Computed values

Formula; Symmetry; Method; Formation energy [eV atom⁻¹]
orthorhombic RaNbO3; Amm2; r²SCAN+rVV10; -3.06